Computed values

Within LAK on r²SCAN geometries, a Ga atom (bonded to 4 O; 3.11 Å from the defect) at interstitial H (charge +1; as a hydroxyl; nearest metals Zn at 2.3 Å, Ga at 2.4 Å, Zn at 2.8 Å, Ga at 3.0 Å and Ga at 3.1 Å) in amorphous Ga-Zn mixed oxide with a molar Ga-to-Zn ratio of 2:1 (remark: such values missed their lab check; a learned potential made the glass; the sign means little, as η is near 1) is found to have a gallium-71 quadrupolar coupling C_Q of 15.3 MHz.
gaseous Cr(CO)4(PH3) (name: tetracarbonyl(phosphine)chromium) was studied in binary-encounter-Bethe (BEB) theory on Hartree-Fock orbitals with an ωB97M-V threshold (remark: not checked against measurements; its ionization threshold is unsure), where its maximum total ionisation cross section by electron impact equals 18.3 Å² and its peak position of the electron-impact ionization cross section equals 90 eV.
Within RPBE on rescaled r²SCAN geometries, a fluorine interstitial defect in molybdenum monophosphide (MoP) [#187] (under 1 bar each of HF and H2, if no compound forms) (remark: not checked against measurements) is found to have a log10 of the fluorine solubility (atoms per host atom) at 100 °C of -59.7, a log10 of the fluorine solubility (atoms per host atom) at 400 °C of -35.4 and a log10 of the fluorine solubility (atoms per host atom) at 800 °C of -24.1.
Within LAK on r²SCAN geometries, antimony-doped diamond (Fd-3m, 1.56% of C sites substituted, 2.8×10²¹ cm⁻³) (periodic array of neutral dopants, at the undoped r2SCAN lattice, no spin-orbit coupling) (remark: the same calculation in HSE06 missed its lab check) is found to have an electron optical mass (pristine host, rigid-band model, same carrier concentration) of 0.431 m0 and a rigid-band unscreened plasma energy of the pristine host at equal electron density of 2.98 eV.
An H atom (neighbours Zn at 1.73 Å (which has 3 O), In at 2.06 Å (5 O); nearest O at 2.51 and 2.67 Å) at an O vacancy holding one H (charge 0; as H on metal; the missing O was bonded to 2 In and 2 Zn; nearest metals Zn at 1.9 Å, In at 2.0 Å, In at 2.0 Å, Zn at 2.3 Å and Zn at 3.1 Å) in amorphous InGaZnO_x (In/Ga/Zn molar ratio 5/1/6) was studied in r2SCAN meta-GGA (remark: a learned potential made the glass; it may ionize in a larger cell; this form is never the stable one in HSE06), where its l = 0 component of the spin population in the atom's PAW augmentation sphere equals 0.025 electrons.
Within LC-ωPBE-D3(BJ)/SMD//B3LYP-D4 with no outer waters, the reaction [Ni(H2O)6]²⁺ + C6H18N4 ⇌ [Ni(C6H18N4)(H2O)2]²⁺ + 4 H2O in aqueous solution (ligand, in any protonation state: triethylenetetramine) (remark: the same calculation in ωB97M-V/SMD missed its lab check; the method's mean absolute error on like measurements is 10.4 log units) is found to have a log K for binding at 25 °C of 33.5.
Within LC-ωPBE-D3(BJ)/SMD//B3LYP-D4, the aqueous oxidation of the Si-Si bond of Si(AsH2)(SiH3)(OH)-SiH3 (a cluster model of silicon with arsenic) by H2O2 (3 further explicit waters, etchant at 1 mol/L, multistep oxidation) (remark: this method missed its lab check; in ωB97M-V/SMD it lies below a neighboring minimum, so is no barrier from that side) is found to have a G_rel of the 2nd TS (H transfer, 25 °C, reference: reactants at infinite separation) of 82.3 kJ/mol.
Within RPBE//rev-vdW-DF2, the reaction Ti(CH3)Cp2* → TiCp2* + CH3* on Si/Ti-terminated Ti5Si3(0001) (remark: the program warned about an electronic state; an adsorbate's ring lies on the surface, and has nearly left its metal) is found to have a barrier height from the adsorbed reactant to the transition state of 0.56 eV.
Within HSE06 hybrid DFT, Mg on Al's site next to N on O's site in rhombohedral LaAlO3 [R-3c] (in its lowest form at each charge) (remark: rough, as the host's stress is far from linear; the supercell may bias an open shell's anisotropy; not checked against measurements) is found to have a defect level E(+4/+3) − Ev, hydrostatic strain with ΔV/V₀ = -1.5% of 0.082 eV, a defect level E(+4/+3) − Ev, hydrostatic strain with ΔV/V₀ = +1.5% of 0.207 eV, a Fermi level above EV at which the stable charge state changes between +4 and +3, with +2% biaxial strain in the (001) plane of 0.179 eV, a CTL (+4/+3) from the valence band edge at -1% strain, [100] uniaxial loading, most favourable orientation of 0.028 eV and a CTL (+4/+3) from the valence band edge at +1% strain, [100] uniaxial loading, most favourable orientation of 0.111 eV.
Within r²SCAN+rVV10, the band of the rock of CH3 bonded to N (mixed with the antisymmetric deformation of CH3 bonded to N; the highest in wavenumber of 3 such; one mode per cell) at the reacting site after the step SiMe3(NMe2) → SiMe3* + NMe2* on clean (010) surface of the β polymorph of Ga2O3 (1.4 nm² cell) (remark: not checked against measurements; the product may have lower forms) is found to have an out-of-plane IR intensity per cell of 0.9 km/mol.
Within r²SCAN+rVV10, a wurtzite AlN(0001) capacitor with shorted WSi2(110) electrodes (8 cation planes thick, tetragonal WSi2 strained to fit the film, abrupt single-domain model, polarized from bottom to top, with one N moved from the film's outermost layer into the electrode at the bottom interface, one per 75 Å², neutral cell, planes counted from the interface that the polarization points away from) (remark: not checked against measurements; an electrode reconstructed) is found to have a Fermi-level density of states of cation layer 7 of 0.0046 per eV per cation and a Fermi-level density of states of cation layer 8 of 0.013 per eV per cation.
Within r²SCAN+rVV10, one H2O molecule in amorphous Al2SiO5 (at one cell's bottleneck, in a ring of 5 Al, 3 Si and 8 O atoms, centred 1.45 Å from the nearest atom of the undisturbed glass, closest contact H to O 1.65 Å) (remark: a learned potential made the glass; bonds of the glass change; for the intact gas, which may also react with the glass; one of the path's saddles is unconfirmed, so the barrier may be too low; a lower path may be missing) is found to have a jump length across the barrier of 2.1 Å, a Δr_max of the glass atoms (initial to final state of the jump) of 1.5 Å, an Em of that single hop from its higher-energy site (coarser settings) of 0.56 eV and a single-hop migration barrier from the deeper site (coarser settings) of 1.09 eV.
Within r²SCAN+rVV10, the etch step (*Ge)(*Si)GeF2 + HF(g) → (*Si)GeF3 + *GeH (HF breaking the Ge-Ge back bond; once the site has reacted with 1 F2) on F-terminated Si0.5Ge0.5(100)-(2×1) with one F per dimer atom (at the Ge that starts bonded to F at 1.72, F at 1.78, Si at 2.40 and Ge at 2.43 Å, whose 2.43 Å bond breaks, 1.22 nm² cell) (remark: not checked against measurements; one random arrangement of the alloy) is found to have a binding energy of the reactant to the surface (negative if bound) of -0.57 eV and an energy of reaction (infinitely separated reactants to product) of -0.02 eV.
free-OH-terminated a-SiO2 with 1.4 HF/nm² adsorbed (rearranged structure) (1.45 nm² cell) was studied in r²SCAN+rVV10 (remark: a rebuilt layer, which a real surface needn't reach; from a provisional projection; one patch of a glass that a learned potential made), where its F-Si ICOHP (avg.), added F attached to 1 Si equals -9.19 eV and its mean fluorine–silicon bond order (ICOBI) for added fluorine bound to 1 Si equals 0.69.
Within RPBE ΔSCF on r²SCAN+rVV10 geometries, a C atom (bonded to H and 2 C, and to Mo of the surface; one of 2 alike) of intact adsorbed MgCp2 on bare Mo(110) (coverage 0.89 per nm²) (remark: not checked against measurements; partly dissociated, with a bond stretched by over 18%) is found to have a core-level C 1s binding-energy shift (relative to C bonded to H, 2 C and Mg in gaseous MgCp2, after adding the adsorbate-free surface's work function) of -1.37 eV.
Within DFT (PBEsol), Ga diffusion along the Σ7 (21-30)[0001] symmetric tilt grain boundary in hcp Ru (remark: the same calculation in r2SCAN missed its lab check; may depend on the cell's width) is found to have a sum of migration energy along [0001] and any defect formation energy of 2.60 eV, an activation energy difference relative to bulk diffusion, along the easiest direction of -2.33 eV and a difference between grain-boundary and bulk activation energies plus segregation energy (lowest-barrier direction) of -3.29 eV.
Osmium on the hafnium site in baddeleyite-type hafnium(IV) oxide (charge +3, spin 1/2, about C1 symmetry, nucleus: Os with 7 O at 1.83 to 2.16 Å, part of the defect and with the most spin) was studied in HSE06 hybrid DFT (remark: transition-metal guests' couplings missed their lab check; much of the isotropic part may be the PAW potential's error; the PAW potential made test molecules' isotropic parts too large; the orbital term is left out, and may be large; the isotropic part lacks core polarization; in a test radical the isotropic part was over 25% off the all-electron value), where its A_iso(¹⁸⁹Os) equals -298 MHz.
The band of the Si-Si stretch of SiH3 bonded to Si (mixed with the Si-Si stretch of SiH2 bonded to two Si; motion of the slab's own bonds; one mode per cell) at the reacting site after the step Si2H6(g) → Si2H5* + H* (at two neighbouring top atoms (bare Si and bare Si)) on otherwise hydrogen-terminated Si(111) surface (1.2 nm² cell) was studied in r²SCAN+rVV10 (remark: the product may have lower forms; less sure, as it couples to atoms that were held), where its harmonic vibrational frequency equals 395 1/cm.
The etch step CH3F(g) → CH3 (on 1 As) + F (on 1 Ga) (CH3F breaking its C-F bond) on (110) face of In0.5Ga0.5As with no preadsorbed species (1.46 nm² cell) was studied in r²SCAN+rVV10 (remark: the alloy is an ordered stand-in; charges from the smooth valence density), where its net charge of the gas-derived atoms at the transition state from Bader analysis equals -0.26 e and its summed Bader partial charge of the atoms supplied by the gas (after reaction, before product desorption) equals -0.90 e.
AlHCl2 adsorbed on Al-terminated D023-ZrAl3(110) was studied in optB88-vdW//rev-vdW-DF2 (remark: the same calculation in rev-vdW-DF2 missed its lab check on binding energies), where its free energy of adsorption with harmonic vibrational contributions at 200 °C and 10 Pa equals -0.81 eV, its free energy of adsorption with harmonic vibrational contributions at 300 °C and 10 Pa equals -0.55 eV and its free energy of adsorption with harmonic vibrational contributions at 400 °C and 10 Pa equals -0.30 eV.
Within LAK with a full core hole on r²SCAN geometries, an O atom (neighbours Ga at 1.86 Å (which has 4 O), Zn at 1.99 Å (4 O), In at 2.04 Å (4 O)) in amorphous InGaZnO_x (In/Ga/Zn molar ratio 3/2/1) (defect-free, quenched sample 5, 1 eV broadening, energy scale calibrated to ZnO's measured peak) (remark: not checked against measurements; a learned potential made the glass) is found to have an O K-edge XANES peak height (absolute cross section, peak 1 of 4) of 0.91 Mb, an O K-edge XANES peak height (absolute cross section, 2nd of 4 peaks) of 0.84 Mb, an O K-edge absorption cross section at the 3rd of 4 peaks of 0.46 Mb and a cross section at the 4th of 4 maxima in the O K-edge XANES of 0.41 Mb.
Within r2SCAN meta-GGA, the (1 1 0) surface plane of strontium titanium trioxide (SrTiO3) [#221] (cubic perovskite structure, 16.6 Å slab, relaxed in the 1×1 cell, a cut that shares one atomic plane's atoms between the two sides, with O outermost on both sides) (remark: in r2SCAN the structure is unstable, or nearly so, even before it's strained; may depend on the slab's thickness; may be a surface state) is found to have an E_vac − E_HOMO of 6.36 eV.
Within r²SCAN on r²SCAN+rVV10 geometries, one N2 molecule in amorphous WO3 (at one cell's bottleneck, centred 3.27 Å from the nearest atom of the undisturbed glass, closest contact N to O 3.15 Å) (remark: not checked against measurements; a learned potential made the glass; its cells are open ones, with large voids; the gas only turns or shifts at the saddle; a lower path may be missing; the top is approximate, as no saddle converged) is found to have an energy barrier for permeation from the gas phase to the highest saddle point on the most favourable path through the glass of -0.04 eV and a percolation barrier for diffusion through the glass, measured from the deepest site of 0.07 eV.
the reaction Al(CH3CH(CH2)CH3)3* → Al(CH3CH(CH2)CH3)2* + CH3CH(CH2)CH3* on Al-terminated RuAl(100) precovered with 1.9 (EtCp) per nm² (1.61 nm² cell) was studied in harmonic transition-state theory on rev-vdW-DF2 (remark: this method missed its lab check on clean surfaces' barriers; the layer rearranges into a lower form than its reference; counts from the reactant's rearranged layer; the top may be too high, as its layer is in a higher form than the reactant's; the search may have missed a lower arrangement of the layer; may be too fast, as any rise to the separated fragments isn't counted), where its 200 °C forward rate constant, log10(k/s⁻¹) equals 3.7, its 300 °C forward rate constant, log10(k/s⁻¹) equals 5.0 and its 400 °C forward rate constant, log10(k/s⁻¹) equals 6.0.